r2SCAN+rVV10//rev-vdW-DF2 predicts that Rh(CH3C(O)CHC(CH2)O)(C2H4)2 adsorbed on Rh(111) precovered with 23.5 B per nm² (1.57 nm² cell) (remark: the same calculation in rev-vdW-DF2 missed its lab check on clean surfaces; the surface itself rearranges; the layer rearranges into a lower form than its reference; the search may have missed a lower arrangement of the layer; the slab's lower magnetic state isn't used; it binds differently on the clean surface) has a change in adsorption energy from the clean surface (positive if weaker) of -0.83 eV.

DFT (r2SCAN) gives a Zn atom (bonded to 5 O; 3.78 Å from the defect) at an O vacancy (charge 0; the missing O was bonded to 1 In, 1 Ga and 2 Zn; nearest metals Ga at 1.7 Å, Zn at 1.7 Å, Zn at 1.9 Å, In at 2.8 Å and Ga at 3.5 Å) in amorphous In-Ga-Zn oxide (In:Ga:Zn = 1:3:6) (remark: not checked against measurements; a learned potential made the glass; with the core hole its sign may differ) an initial-state Zn 1s binding-energy shift (relative to its element's mean in the defect-free film) of -0.16 eV and an initial-state Zn 1s binding-energy shift (relative to the same atom without the defect) of -0.08 eV.